First-principles data

Within ωB97M-V//ωB97X-D3(BJ), gaseous TeOF3⁺ (cation of: trifluorooxotellurium) (remark: a ground state's spin is unsure) is found to have a spin multiplicity of the ground state of 3.

Within ωB97M-V//ωB97X-D3(BJ), gaseous Ti(C5Me5)(OMe) (name: methoxo(pentamethylcyclopentadienyl)titanium) is found to have a spin multiplicity of the ground state of 3.

gaseous Pb(OH)3⁺ (cation of: trihydroxolead) was studied in ωB97M-V//ωB97X-D3(BJ), where its spin multiplicity of the ground state equals 1.

gaseous RuF⁻ (anion of: ruthenium monofluoride) was studied in ωB97M-V//ωB97X-D3(BJ), where its spin multiplicity of the ground state equals 5.

gaseous Mo(OSiF(OSiH3)2)Cl4 was studied in ωB97M-V//ωB97X-D3(BJ), where its ground-state spin multiplicity equals 2.

gaseous SiCpMe (name: (cyclopentadienyl)(methyl)silicon) was studied in ωB97M-V//ωB97X-D3(BJ), where its spin multiplicity of the ground state equals 1.

Within ωB97M-V//ωB97X-D3(BJ), gaseous ReO(NMe2)⁺ (cation of: (dimethylamido)oxorhenium) is found to have a spin multiplicity of the ground state of 4.

gaseous Mo(dmae)⁻ (rearranged, anion of: (2-dimethylaminoethoxo)molybdenum) was studied in ωB97M-V//ωB97X-D3(BJ) (remark: a ground state's spin is unsure), where its spin multiplicity of the ground state equals 5.

gaseous V(OMe) (name: methoxovanadium) was studied in ωB97M-V//ωB97X-D3(BJ), where its spin multiplicity of the ground state equals 5.

gaseous MnOCl2 (name: dichlorooxomanganese) was studied in ωB97M-V//ωB97X-D3(BJ), where its spin multiplicity of the ground state equals 4.

gaseous Fe(PF3)2⁻ (anion of: bis(trifluorophosphine)iron) was studied in ωB97M-V//ωB97X-D3(BJ), where its spin multiplicity of the ground state equals 4.

gaseous OsF2⁺ (cation of: osmium difluoride) was studied in ωB97M-V//ωB97X-D3(BJ), where its spin multiplicity of the ground state equals 6.

gaseous Zr(NMe2)(OH)2⁺ (cation of: (dimethylamido)dihydroxozirconium) was studied in ωB97M-V//ωB97X-D3(BJ), where its spin multiplicity of the ground state equals 1.

gaseous GaMe(OSiH3)⁻ (anion of: methyl(siloxo)gallium) was studied in ωB97M-V//ωB97X-D3(BJ), where its spin multiplicity of the ground state equals 1.

gaseous Rh(NH2)2 (name: diamidorhodium) was studied in ωB97M-V//ωB97X-D3(BJ), where its spin multiplicity of the ground state equals 2.

Within ωB97M-V//ωB97X-D3(BJ), gaseous Au(PMe3)⁺ (cation of: (trimethylphosphine)gold) is found to have a spin multiplicity of the ground state of 1.